First-principles data

- the reaction Al(CH3)3* → Al(CH3)2* + CH3* on Mo(110) precovered with 10.7 F per nm², 1.12 nm² cell: optB88-vdW//rev-vdW-DF2 (remark: the same calculation in rev-vdW-DF2 missed its lab check on clean surfaces' barriers; the layer rearranges into a higher form than its reference, and a lower one may exist; the layer has a lower arrangement that the search missed; the saddle has no imaginary mode on a rigid slab) activation energy (E<sub>a</sub>) relative to the adsorbed reactant state 0.24 eV
- ligand-exchange equilibrium [La(H<sub>2</sub>O)<sub>9</sub>]³⁺ + HO<sub>2</sub>⁻ ⇄ [La(HO<sub>2</sub>)(H<sub>2</sub>O)<sub>7</sub>]²⁺ + 2 H<sub>2</sub>O in aqueous medium, ligand, in any protonation state: peroxide: r2SCAN-D4/SMD//B3LYP-D4 with 12 explicit outer waters (remark: the same calculation in ωB97M-V/SMD missed its lab check; the method's mean absolute error on like measurements is 1.9 log units) log10 K<sub>assoc</sub> at T = 25 °C 3.8
- wurtzite GaN doped with 50% Sc on the cation sites, with the dopants aligned in continuous columns along the c axis, stress-free Ga<sub>24</sub>Sc<sub>24</sub>N<sub>48</sub> supercell, lowest-barrier unconstrained polarization reversal pathway found in 48 f.u.: DFT (r2SCAN) (remark: not checked against measurements) polarisation switching barrier 67.8 meV per formula unit
- P42/nmc tetragonal HfO<sub>2</sub>, Y on 12.5% of cation sites, compensating O vacancies on 3.12% of O sites, coherent with the (111) plane of the polar phase at 0% biaxial strain, in its own most stable orientation, one SQS supercell (Hf<sub>28</sub>Y<sub>4</sub>O<sub>62</sub>): r2SCAN+rVV10 (remark: the tetragonal cell is distorted, and is tetragonal only on average) mass density 9.828 g/cm^3, effective polar phonon frequency 238 cm-1
- one Mo atom on free-standing monolayer 1H-MoS<sub>2</sub> with O substituting both S atoms of one column: r2SCAN+rVV10 (remark: this method missed its lab check) E<sub>b</sub> at the lowest-energy site, relative to the free atom (positive = bound) 2.90 eV, energy at the penetration transition state, referenced to the free atom 0.85 eV, energy relative to bulk Mo at its deepest site 3.10 eV, energy of the penetration transition state referenced to bulk Mo 6.84 eV, energy of the most strongly bound site measured from the adatom state on the pristine sheet -1.72 eV, energy relative to an adatom on the pristine sheet at the transition state for passing through 2.03 eV
- amorphous oxide with a metal composition of In:Ga:Zn = 1:4:1, O atom (bonded to 1 In and 2 Ga at 1.79 to 2.18 Å), defect-free, melt-quenched sample 2: HSE06 on r2SCAN geometries (remark: such values missed their lab check; a learned potential made the glass) NQCC C_Q for ¹⁷O 5.25 MHz
- an O vacancy near the interface of amorphous ZrO2 on amorphous Al2O3, 5.2 Å into the amorphous Al2O3 from interface 2, at a site bonded to 3 Al: DFT (r2SCAN) (remark: one site in one model; shallow levels aren't counted; a lower structure may be missing) thermodynamically stable charge state with E<sub>F</sub> at the valence band maximum of amorphous ZrO<sub>2</sub> 2 e, q at E<sub>F</sub> = E<sub>CBM</sub> of amorphous ZrO<sub>2</sub> 0.00 e
- rock salt MgO, Zn interstitial, chemical potentials referenced to the elemental phases: rev-vdW-DF2 with HSE06 band edges (remark: a lower state may be missing; not checked against measurements) defect formation energy E^f for a mid-gap Fermi level 7.30 eV, defect charge state q (E<sub>F</sub> at midgap) 2 e
- amorphous oxide with a metal composition of In:Ga:Zn = 3:1:2, O atom (neighbours Ga at 1.89 Å (which has 4 O), Ga at 1.90 Å (3 O), Zn at 2.05 Å (4 O), Zn at 2.37 Å (4 O); 2.36 Å from the defect) at an O vacancy (charge 0; the missing O was bonded to 1 In, 1 Ga and 2 Zn; nearest metals Ga at 1.7 Å, In at 1.9 Å, Zn at 2.4 Å, Zn at 2.9 Å and Zn at 2.9 Å): LAK on r2SCAN geometries (remark: such values missed their lab check; a learned potential made the glass; includes a lasting rearrangement of the glass) NQCC C_Q for ¹⁷O 3.49 MHz, electric field gradient asymmetry parameter 0.37
- OH on F- and NH-terminated β-Si<sub>3</sub>N<sub>4</sub>(0001) (6.0 and 6.0 per nm², respectively), 0.67 intact molecules per nm²: r2SCAN+rVV10 (remark: not checked against measurements; the gap nearly closes, so it's sensitive to the cell and method; a bond of the surface opens) binding energy to the surface (negative if bound) -0.83 eV
- bare CoSi2(111), ending in a Si-Co-Si trilayer, Zr atom (bonded to 4 Cl, and to Co and 2 Si of the surface) of intact adsorbed ZrCl4, coverage 0.91 per nm²: PBEsol ΔSCF on r2SCAN+rVV10 geometries (remark: not checked against measurements; at best metastable, as a reacted form is lower; less sure for a transition metal in a compound) ΔE<sub>B</sub>(Zr 3d5/2) relative to Zr bound to 4 Cl in ZrCl<sub>4</sub>(g), with the adsorbate-free work function φ added to the Fermi-referenced E<sub>B</sub> -3.25 eV
- bare TiC(100) slab, HfCl4 adsorbed on a full inhibitor layer of butanethiol (bound by BuSH → C4H9S* + H*; 2.5 per nm²), A = 1.21 nm² per cell: r2SCAN+rVV10 (remark: not checked against measurements) molecular adsorption energy (negative if bound) -2.56 eV
- MoSi<sub>2</sub>(10-11) surface reaction SiF<sub>2</sub>N(CH<sub>3</sub>)<sub>2</sub>* → SiFN(CH<sub>3</sub>)<sub>2</sub>* + F* (hexagonal crystal structure, Si-terminated slab): rev-vdW-DF2 (remark: this method missed its lab check; the surface itself rearranges; the barrier may be too low, as DFT didn't follow the whole path) activation energy (E<sub>a</sub>) relative to the adsorbed reactant state 0.76 eV
- hydroxylated α-Al2O3(0001), with 15.3 bridging OH per nm², band of the Hf-Cl stretch of Cl bonded to Hf (one mode per cell) at the reacting site after the step O-H* + O-HfCl3* → (O)2HfCl2* + HCl (earlier: HfCl4 binds at O-H and loses Cl as HCl), 1.4 nm² cell: r2SCAN+rVV10 (remark: such values missed their lab check in r2SCAN+rVV10; the product may have lower forms; less sure, as it couples to atoms that were held) vibrational frequency in the harmonic approximation 329 cm-1, harmonic frequency of the deuterated isotopologue (D replacing H) 325 cm-1
- RuAl (space group Pm-3m), Si on the Ru site: r2SCAN + defect scattering theory (remark: not checked against measurements) residual resistivity per atomic percent in the dilute limit 7.83 μΩ cm per at.%
- amorphous In-Ga-Zn oxide (In:Ga:Zn = 2:1:2), metal with a share of the trapped electrons at interstitial H (charge -1; with two electrons trapped on metals): r2SCAN ΔSCF (remark: not checked against measurements; a learned potential made the glass; without the cell's charged background, about 0.2 eV higher per unit of positive charge; most sites may ionize in a larger cell; some sites aren't minima in HSE06; most sites include a lasting rearrangement of the glass; most sites are probably less stable than at charge +1) average In 3d chemical shift at 19 indium sites from the mean indium binding energy in the defect-free film -0.48 eV, In 3d binding energy minus its mean value in the defect-free film (minimum over 19 In sites) -0.89 eV, In 3d chemical shift with respect to the average In 3d binding energy in the defect-free film, highest of 19 sites where that atom is indium -0.09 eV, avg. ΔBE(In 3d) (10 sites bonded to 4 O, vs. mean In BE of the defect-free film) -0.56 eV, avg. ΔBE(In 3d) (8 sites bonded to 5 O, vs. mean In BE of the defect-free film) -0.37 eV
- gas-phase dissociative ionization e⁻ + GaCl2(OMe) → GaCl2⁺ + OCH3 + 2 e⁻: CCSD(T)//ωB97X-D3(BJ) (remark: not checked against measurements) thermodynamic threshold energy at 0 K 11.93 eV
- HCO adsorbed on Rh(111) with a precoverage of 9.9 CO nm⁻², in-plane cell area 1.01 nm²: RPBE//rev-vdW-DF2 (remark: the same calculation in rev-vdW-DF2 missed its lab check on clean surfaces) E<sub>form</sub> (ref. CH<sub>4</sub>(g), H<sub>2</sub>O(g), H<sub>2</sub>(g)) 2.70 eV
- hexagonal GaN, Ni interstitial, best-case growth conditions for incorporation, μ_Ni = -0.66 eV with the elemental standard state as zero: r2SCAN with HSE06 band edges (remark: a lower state may be missing; not checked against measurements) charge-state +2 formation energy (E<sub>F</sub> at the VB maximum) 2.03 eV, charge-state +1 formation energy (E<sub>F</sub> at the VB maximum) 3.30 eV, charge-state 0 formation energy (E<sub>F</sub> at the VB maximum) 5.34 eV, defect formation energy E^f for a mid-gap Fermi level 4.90 eV
- an isolated pair of neutral N and Os atoms, lowest electronic state found, head-on collision, by centre-of-mass energy: scalar-relativistic r2SCAN (remark: not checked against measurements) minimum approach distance at an energy of 300 eV 0.663 angstrom, minimum approach distance at an energy of 1000 eV 0.4636 angstrom, minimum approach distance at an energy of 3000 eV 0.3128 angstrom
- Hf in place of Ga at the 180° domain wall on (10-10) in wurtzite GaN, the zigzag inversion boundary IDB*, charge +1, one defect per 99 Å² of wall: r2SCAN+rVV10 min. Hf bond length (most stable DW site) 2.01 angstrom, Bader partial charge of the hafnium atom at its most favorable site at the domain wall 2.35 e, shortest Hf bond length in the preferred domain 2.03 angstrom, Bader charge on Hf in the energetically favored domain 2.34 e
- Si (space group Fd-3m), Si recoil, [1 0.31 -0.38] recoil in a 144-atom cell at 0 K, 4-fold Si coordination, launched 56° from the vector to a bonded neighbour, initial line of flight passing 0.2 Å from the Si atom 4.5 Å ahead: r2SCAN molecular dynamics maximum PKA displacement at a recoil energy of 17.2 eV 4.70 angstrom
- InGaZnO<sub>4</sub> (space group P2/m), pair made of an O self-interstitial and a Ga-on-Zn antisite defect, Ga and Zn ordered in rows, charge 0, spin 1/2, about C1 symmetry, nucleus: O with 2 Ga at 1.81 to 1.91 Å and 1 Zn at 2.13 Å, 2.09 Å from the atom with the most spin: PBEsol on HSE06 geometries (remark: this charge is never the stable one) isotropic ¹⁷O hyperfine constant A<sub>iso</sub> -65.5 MHz, anisotropic part b of the ¹⁷O hyperfine interaction (A∥ = a<sub>iso</sub> + 2b) -60.4 MHz, ¹⁷O NQCC -4.51 MHz, Voronoi spin population of the atom 0.378 electrons
- w-Zn<sub>0.750</sub>Ca<sub>0.250</sub>O with a 180° domain wall on (11-20), a-plane (armchair) inversion domain boundary, one random occupation of 240 lattice sites: LDA on r2SCAN+rVV10 geometries (remark: not checked against measurements) domain wall formation energy (DWE) 164 mJ/m², mean barrier for uniform one-step translation of the domain wall without kinks or nuclei 90 mJ/m²
- 8-formula-unit anatase TiO<sub>2</sub> cell containing 2 Y_Ti and 1 oxygen vacancy (V_O), minimum-energy configuration among those examined, symmetry P1, at zero applied stress, ideal anatase axes ordered a ≤ b: DFT-PBEsol (remark: the same calculation in PBEsol on the r2SCAN+rVV10 structure missed its lab check; the anatase cell is probably only metastable; the anatase cell is partly reconstructed) electronic contribution to the permittivity along a 5.18, high-frequency dielectric constant along b 4.99, clamped-ion dielectric constant in the c direction 5.16
- iPrOH adsorbed on bare Co(0001), coverage 1.19 per nm², intact: rev-vdW-DF2 shortest bond from adsorbate O to surface Co 2.16 angstrom
- monoclinic Ga<sub>2</sub>O<sub>3</sub>, Pt on the Ga site, 4i lattice site, nearest-neighbour shell of 6 O atoms, mean separation 2.00 Å: hybrid DFT (HSE06) (remark: spin-orbit coupling matters here, and is left out; less sure for a partly filled d or f shell; a lower state may be missing; the host's gap may be too narrow) donor level (1+/0) above E<sub>v</sub> 3.54 eV, donor level (1+/0) below E<sub>c</sub> 0.69 eV, acceptor level (0/1-) above E<sub>v</sub> 4.04 eV, acceptor level (0/1-) below E<sub>c</sub> 0.18 eV
- EtOH adsorbed on bare monoclinic WO3(001), coverage 0.92 per nm², intact: HSE06-D3//r2SCAN+rVV10 binding energy to the surface (negative if bound) -1.21 eV
- Cl-atom loss on electron ionization of gaseous TaCl<sub>3</sub>I (products: TaCl<sub>2</sub>I⁺ + Cl + 2 e⁻): B2GP-PLYP-D3(BJ)//ωB97X-D3(BJ) (remark: not checked against measurements) thermodynamic threshold energy at 0 K 11.72 eV
- unsupported 6-cation-layer ZrO<sub>2</sub> (010) slab cleaved from the antipolar Pbca phase, reference cell for hkl: 10.1 × 5.3 × 5.1 Å, O → NH substitutions per face: 2 per 51 Å²: r2SCAN+rVV10 (remark: the same calculation in HSE06 missed its lab check; sensitive to the arrangement of H; the k-mesh can miss a band edge) ionization energy from the bulk VBM averaged over both surfaces 7.45 eV
- Si(CH<sub>3</sub>)<sub>2</sub>(OH)(a) → Si(CH<sub>3</sub>)(OH)(a) + CH<sub>3</sub>(a) on the tungsten (110) surface: RPBE//rev-vdW-DF2 (remark: not checked against measurements) reaction energy at infinite separation of the adsorbed species -0.33 eV
- brookite TiO2 with 1 Al for Ti and 1 Cl for O in 16 formula units, most stable of the configurations tested, unstressed: DFT-PBEsol (remark: the same calculation in r2SCAN+rVV10 missed its lab check; the rutile cell can't hold a distortion that may lower it; these methods wrongly put other TiO2 phases below rutile; the brookite cell's phonons weren't tested) total energy referenced to the rutile polymorph -27.2 meV per formula unit